According to r2SCAN on HSE06 geometries, an Y–Y defect pair (YZr–YZr) in monoclinic zirconium(IV) oxide (charge -1, spin 1/2, about C1 symmetry, nucleus: Y with 7 O at 2.18 to 2.32 Å, part of the defect, 2.27 Å from the atom with the most spin) (remark: this charge is never the stable one; the isotropic part lacks core polarization) has an A_iso(⁸⁹Y) of 4.78 MHz and a ⁸⁹Y dipolar hyperfine coupling constant T (A∥ = A_iso + 2T) of -0.15 MHz.
According to DD-PBE0 on HSE06 geometries, Sc on Hf's site next to a vacancy of O in monoclinic HfO2 in P21/c (charge +2, spin 1/2, on the O site with 3 Hf at a mean 2.08 Å, about C1 symmetry, nucleus: O with 2 Hf at 2.04 to 2.16 Å and 1 Sc at 2.10 Å, 2.53 Å from the atom with the most spin) has an isotropic ¹⁷O hyperfine constant A_iso of -20.2 MHz, an A_dip(¹⁷O) (A∥ = A_iso + 2A_dip) of -19.3 MHz, an e²qQ/h for ¹⁷O of 1.86 MHz and a site spin magnetisation (Voronoi-cell integration) of 0.114 electrons.
According to LAK on r2SCAN geometries, an O atom (bonded to 2 Ga and 1 Zn; 3.62 Å from the defect) at interstitial H (charge +1; as a hydroxyl; nearest metals Ga at 2.3 Å, Zn at 2.5 Å, Zn at 2.5 Å, Ga at 2.9 Å and Ga at 3.1 Å) in amorphous gallium-zinc oxide (2:1 Ga:Zn) (remark: such values missed their lab check; a learned potential made the glass) has a ¹⁷O quadrupole coupling constant (C_Q) of 4.21 MHz.
At the r2SCAN+rVV10 level, the removal of one surface atom as AlBr3(g) on HBr-modified α-Al₂O₃(11̄02) (8.2 molecules/nm² adsorbed on the bare surface) (1.22 nm² cell) (remark: not checked against measurements; a rebuilt layer, which a real surface needn't reach; an upper bound) shows a ΔE_rem (minimum over sites found, any ligands supplied by the surface) of 1.63 eV.
At the r2SCAN meta-GGA level, an H atom (neighbours Ga at 1.66 Å (which has 4 O), Ga at 2.07 Å (5 O); nearest O at 2.46 and 2.68 Å) at an O vacancy holding two H (charge 0; as two H on metals; the missing O was bonded to 3 Ga; nearest metals Ga at 2.0 Å, Ga at 2.1 Å, Ga at 2.5 Å, Ga at 3.4 Å and In at 3.5 Å) in amorphous indium-gallium oxide (1:5 In:Ga) (remark: such values missed their lab check, which had only other elements; a learned potential made the glass) shows a ²H quadrupolar coupling constant (C_Q) of 0.049 MHz and a quadrupolar asymmetry parameter ηQ of 0.48.
At the r2SCAN meta-GGA level, heavily C-doped AlN (P6₃mc) at a doping level of 6.7×10²⁰ cm⁻³ (1.39% of Al replaced) (periodic array of neutral dopants, at the undoped r2SCAN lattice, site symmetry m, no spin-orbit coupling) (remark: not checked against measurements; another form is close in energy, and other methods may prefer it) shows a mean energy of the minority-spin C p level in the conduction band (above the valence band edge) of 4.86 eV, a bottom of the minority-spin C p level in the conduction band (above the valence band edge) of 4.78 eV, a top of the minority-spin C p level in the conduction band (above the valence band edge) of 4.90 eV, a filling of the minority-spin C p level in the conduction band of 0.0 % and a share on C of the minority-spin C p level in the conduction band of 45 %.
According to r2SCAN+rVV10, monolayer Ga₂S₂Se in the α-In₂Se₃ structure with atomic sequence S–Ga–S–Ga–Se from bottom to top (the polar form is the one with its fourfold metal below, lowest form kept from a search in a 1×1 cell, on the polar form's lattice, space group Cm) (remark: not checked against measurements; only roughly relaxed, and may have returned to the polar or another known form) has an energy difference ΔE with respect to the polar phase of 0.00 meV per 5-atom cell, an absolute potential difference between the vacua on its two sides of 1.29 V and a thickness measured from the bottom atomic plane to the top atomic plane of 6.00 Å.
At the ωB97M-V/SMD//B3LYP-D4 level, Si–O bond cleavage in the titanium silicate cluster model SiF₃–OTi(OH)₃ by F⁻ in aqueous solution (3 further explicit waters, etchant at 1 mol/L, associative path) (remark: this method missed its lab check; includes the metal's uptake of water; the metal may hold too few waters; forms with a further bridge, which can be much lower, were left out) shows a Gibbs free energy of the third intermediate (adduct) relative to the separated reactants at 25 °C of -19.7 kJ/mol, a G_rel of the 4th TS (Si–O bond-breaking step, 25 °C, separated reactants as reference) of 19.2 kJ/mol and a Gibbs free energy of the product complex relative to the separated reactants at 25 °C of -5.8 kJ/mol.
According to rev-vdW-DF2, the S adatom on Ta(110) (1.6 S atoms/nm², most stable site) has a Δz of S from the topmost clean-surface atoms (positive outward) of 1.70 Å, a shortest S–Ta distance of 2.43 Å and a net Bader charge of S of -1.00 e.
According to HSE06 on r2SCAN geometries, an In atom (bonded to 5 O; 3.22 Å from the defect) at interstitial H (charge -1; as H on metal; nearest metals In at 1.7 Å, In at 3.1 Å, In at 3.1 Å, In at 3.2 Å and In at 3.5 Å) in amorphous In2O3 (remark: such values missed their lab check, which had only other elements; a learned potential made the glass; usually not the lowest form at this charge; includes a lasting rearrangement of the glass) has a C_Q (e²qQ/h) of ¹¹⁵In of 382 MHz.
At the r2SCAN with half a core hole level, an O atom (neighbours Ga at 1.88 Å (which has 4 O), Zn at 2.01 Å (4 O), Zn at 2.02 Å (4 O), Zn at 2.14 Å (4 O)) in a-InGaZnO₄ at a low density of 5.24 g/cm³ (defect-free, quenched sample 8, 1 eV broadening, energy scale calibrated to ZnO's measured peak) (remark: not checked against measurements; a learned potential made the glass) shows an O K-edge σ_abs at peak 1 of 2 of 1.54 Mb and a σ_peak (O K-edge, 2nd of 2 peaks) of 0.51 Mb.
At the r2SCAN+rVV10 level, single Cs atom on freestanding monolayer 1H-WS₂ with an O_S substitutional defect in the upper face (where it lands from below) (remark: the spin state depends on the k-mesh) shows an atomic moment of cesium by Hirshfeld analysis of 0.00 μB and a spin moment of the whole cell (N↑ − N↓) of 1 μB.
According to rev-vdW-DF2, the band of the O-H stretch of hydrogen-bonded OH bonded to Si (one mode per cell) at the reacting site after the step O-Ru(C5H5)* + H2O → O-Ru(OH)* + CpH (earlier: RuCp2 binds at O-H and loses Cp as CpH) on α-cristobalite SiO₂(101) surface with 4.9 single silanol groups per nm² (1.6 nm² cell) (remark: the product may have lower forms) has a bond length averaged over the stretching bonds of 0.992 Å.
At the TASK level, As on Si's site near the interface of SiO2 on the polar faces of 4H-SiC (2.5 Å into the amorphous SiO2 from interface 2, the C face, (000-1), of 4H-SiC against SiO2, at a site bonded to 1 C + 3 O) (remark: one site in one model; shallow levels aren't counted; its depth differs with its charge) shows a thermodynamically stable charge state with EF at the 4H-SiC valence band maximum of 1 e and a stable defect charge in the n-type limit (EF = E_CBM) of 4H-SiC of -1 e.
According to BEEF-vdW on rescaled rev-vdW-DF2 geometries, fluorine interstitial in the subsurface region of Mo₃Si(110) (Si-terminated) (the most weakly bound atom of an adsorbed layer of 10.3 F atoms/nm² (7 per cell), with the others left on the surface, most stable site up to 2.15 Å deep) (remark: the same calculation in rev-vdW-DF2 missed its lab check on pure metals; reference state: metastable, as a structure with another adatom moved lies lower) has an energy with respect to surface-adsorbed F of 4.93 eV.
According to LAK on r2SCAN geometries, an O atom (bonded to 1 In and 3 Zn; 3.28 Å from the defect) (the higher in coupling of 2 such) at an O vacancy with one H 3.7 Å away (charge -1; as H on metal; the missing O was bonded to 4 Zn; the metals nearest to the vacant site are Zn at 1.3 Å, Zn at 1.7 Å, Zn at 1.7 Å, Zn at 2.8 Å and In at 3.3 Å) in amorphous In-Zn oxide (In:Zn = 1:3) (remark: such values missed their lab check; a learned potential made the glass; it may ionize in a larger cell; metals trap two of the electrons, and in HSE06 such forms are almost never as stable as charge +1; includes a lasting rearrangement of the glass) has a ¹⁷O quadrupole coupling constant (C_Q) of -2.55 MHz.
According to r2SCAN meta-GGA, tantalum on the silicon sublattice at the Si-core 30° Shockley partial dislocation in carborundum (SiC) in F4̄3m (Burgers vector 1/6⟨112⟩, line along ⟨110⟩, glide plane (111), core structure: glide set, with its core atoms paired along the line, one defect per 12.3 Å of line) (remark: this method missed its lab check in Si) has a binding energy to the dislocation (positive = attractive) at a Fermi level 0.49 eV above the VBM of 0.71 eV and a binding energy to the dislocation (positive = attractive) at a Fermi level 1.72 eV above the VBM of 0.71 eV.
According to RPBE//r2SCAN+rVV10, the etch reaction SnF4(s) + CH3CN(g) → SnF4(CH3CN)(g) of SnF₄ (bulk) in I4/mmm (remark: only r2SCAN+rVV10 has a lab check's verdict) has a ΔE_overall per atom removed of -0.17 eV.
At the ωB97M-V on a saddle from the learned potential OrbMol-v2 level, the gas-phase reaction Cu(dmap)2 + H → Cu(CH₃N(CH₃)CH₂CH(CH₂)O)(dmap) + H₂ (dmap: 1-dimethylamino-2-propoxide) (remark: not checked against measurements; DFT didn't confirm this saddle) shows a singlet transition-state energy without ZPE relative to the free reactants of 170.3 kJ/mol.
According to transition-state theory on HSE06-D3(BJ)//r2SCAN+rVV10 with a CCSD(T) cluster correction, the reaction N-SiH2(NEt2)* + NH2 → N-SiH(NH2)(NEt2)* + H (ligand's substitution by a radical; following N-H* + SiH2(NEt2)2 → N-SiH2(NEt2)* + HNEt2; the grafted Si is bonded to one NH of the surface) on β-Si3N4(0001) with 6.0 NH2 and 6.0 NH per nm² (1.50 nm² cell) (remark: not checked against measurements; a barrierless path may exist; a higher saddle may lie on the way; a lower path may exist; an electron probably moves on adsorption; the surface has already gained unpaired spins) has a log10(k/s⁻¹) from the adsorbed state at 100 °C of 5.8, a log10(k/s⁻¹) from the adsorbed state at 200 °C of 7.4, a log10(k/s⁻¹) from the adsorbed state at 300 °C of 8.4 and a log10(k/s⁻¹) from the adsorbed state at 400 °C of 9.2.
At the PBEsol with a finer k-mesh on r2SCAN+rVV10 geometries level, wurtzite Al₀.₆₇Sc₀.₃₃N(0001) sandwiched between short-circuited Ru(0001) electrodes (8 cation planes thick, ordered alloy with zigzag chains of the rarer cation, hcp Ru strained to fit the film, abrupt single-domain model, with 1 N added for each outermost cation at its top interface, polarized away from the top interface) (remark: the same calculation in HSE06 missed its lab check) shows a conduction-band offset from the electrode Fermi level (P away from the interface) of 2.06 eV, an electron Schottky barrier height with polarization pointing toward the interface of 1.29 eV, a hole Schottky barrier height with polarization pointing away from the interface of 0.55 eV and a p-type SBH (polarization into the interface) of 1.32 eV.
At the r2SCAN molecular dynamics level, the recoil ejection of SiHO from the surface of H-terminated Si₀.₅Ge₀.₅(100)-(2×1), one H per dimer atom, with added O at 1.6 nm⁻² (kick along the outward normal to the group SiHO as a whole with ligands that it shared with its neighbours, which has 2 Si-Ge and 1 O-Si bonds to the surface and whose Si lies 1.36 Å below the highest atom, 1.22 nm² cell at 0 K, one trajectory after a recoil of 10.34 eV) shows a magnetization integrated over the atomic spheres of the SiHO at 93.61 fs of 0.34 μB and a magnetization integrated over the atomic spheres of the SiHO at 115.81 fs of 0.44 μB.
According to RPBE//rev-vdW-DF2, the reaction Ru(dmbd)(CO)3* → Ru(CH3C(CH)C(CH2)CH3)(CO)3* + H* on Ru(0001) precovered with 3.8 CO per nm² (1.59 nm² cell, dmbd: 2,3-dimethylbutadiene) has a TS energy vs. gas-phase reactant of 0.33 eV.
According to RPBE, an ordered alloy with boron at a site fraction x = 1/8 on the gallium sublattice of gallium mononitride (GaN) in P6₃mc (wurtzite structure, neutral Ga7BN8 cell of symmetry P3m1, in tension along [0001], other stresses relaxed) (remark: not checked against measurements; earlier instabilities weren't tested; the crystal gives way abruptly) has a theoretical tensile strength, taken at the first true-stress peak of 21.4 GPa and a nominal tensile strain at the stress maximum of 8.1 %.